DFT results

[HSE06] CaCu2O4 [I41/a]: calculated smallest direct band-gap energy Eg,dir = 2.30 eV
[HSE06] Ag2HfTeO6 [R3]: calculated smallest direct band-gap energy Eg,dir = 2.40 eV